r2SCAN predicts that hexagonal CHf2Si (P63/mmc, No. 194) has a crystallographic density D_x of 10.67 g/cm³, an energy above the convex hull of competing phases of 126 meV per atom, a cohesion energy of 7.10 eV per atom and a D(E_F) of 0.34 per eV per atom.

r2SCAN gives rhombohedral OsRe3YZr (R3m, No. 160) a crystallographic density D_x of 14.43 g/cm³, a cohesion energy of 7.05 eV per atom and a D(E_F) of 0.88 per eV per atom.

r2SCAN gives trigonal Hf8N12Pb6Sc7 (P-31m, No. 162) a crystallographic density D_x of 9.99 g/cm³, an energy above the convex hull of competing phases of 58 meV per atom, a cohesion energy of 6.18 eV per atom and a D(E_F) of 0.21 per eV per atom.

r2SCAN gives triclinic GdHf3O24PTi7 (P1, No. 1) a crystallographic density D_x of 5.86 g/cm³, an energy above the convex hull of competing phases of 95 meV per atom and a cohesion energy of 6.88 eV per atom.

r2SCAN gives hexagonal C3Ga2V4 (P63/mmc, No. 194) a crystallographic density D_x of 6.24 g/cm³, an energy above the convex hull of competing phases of -3 meV per atom, a cohesion energy of 5.79 eV per atom and a D(E_F) of 0.38 per eV per atom.

r2SCAN predicts that SmCoGe2 (Cmcm) has a crystallographic density D_x of 8.18 g/cm³, an energy above the convex hull of competing phases of -12 meV per atom and a D(E_F) of 0.44 per eV per atom.

r²SCAN+rVV10 predicts that tetragonal UOTe (uranium oxide telluride) (P4/nmm, No. 129) has a crystallographic density D_x of 10.44 g/cm³, an energy above the convex hull of competing phases of -40 meV per atom, a cohesion energy of 6.20 eV per atom and a D(E_F) of 0.17 per eV per atom. Measurements on it find a density of 10.55 g/cm³ (tetragonal).

r2SCAN gives tetragonal Mn2Ni8ScTa (P-4m2, No. 115) a crystallographic density D_x of 9.00 g/cm³, an energy above the convex hull of competing phases of 33 meV per atom, a cohesion energy of 4.94 eV per atom and a D(E_F) of 0.69 per eV per atom.

r2SCAN gives triclinic GdLa3O23SW6 (P1, No. 1) a crystallographic density D_x of 6.65 g/cm³, an energy above the convex hull of competing phases of 29 meV per atom and a cohesion energy of 6.65 eV per atom.

r2SCAN predicts that rhombohedral Ni4Pt3 (R3, No. 146) has a crystallographic density D_x of 15.13 g/cm³, an energy above the convex hull of competing phases of 49 meV per atom, a cohesion energy of 5.14 eV per atom and a D(E_F) of 1.11 per eV per atom.

r2SCAN gives Mg2Zr3Sb3N (P63/mcm) a crystallographic density D_x of 6.57 g/cm³, a cohesion energy of 4.43 eV per atom and a D(E_F) of 0.467 per eV per atom.

r2SCAN gives hexagonal AsC5Nb2Zr4 (P63/mmc, No. 194) a crystallographic density D_x of 7.05 g/cm³, an energy above the convex hull of competing phases of 39 meV per atom, a cohesion energy of 7.30 eV per atom and a D(E_F) of 0.44 per eV per atom.

r²SCAN+rVV10 gives cubic InRu2Ta (Fm-3m, No. 225) a crystallographic density D_x of 13.16 g/cm³, an energy above the convex hull of competing phases of -100 meV per atom and a cohesion energy of 6.53 eV per atom.

r2SCAN predicts that triclinic Na8O11Sn4 (P1, No. 1) has a crystallographic density D_x of 4.78 g/cm³, an energy above the convex hull of competing phases of 53 meV per atom and a cohesion energy of 4.10 eV per atom.

r2SCAN predicts that hexagonal TaC (tantalum(IV) carbide) (P63/mmc, No. 194) has a crystallographic density D_x of 14.46 g/cm³, an energy above the convex hull of competing phases of 10 meV per atom, a cohesion energy of 8.46 eV per atom and a D(E_F) of 0.17 per eV per atom. As measured, TaC (NaCl-type, Fm-3m) has a cohesive energy of 8.485 eV per atom. As measured, TaC (fcc, Fm-3m) has a density of 14.5 g/cm³.

r2SCAN gives rhombohedral Bi2CHf3N (R3m, No. 160) a crystallographic density D_x of 12.03 g/cm³, an energy above the convex hull of competing phases of 51 meV per atom, a cohesion energy of 6.09 eV per atom and a D(E_F) of 0.33 per eV per atom.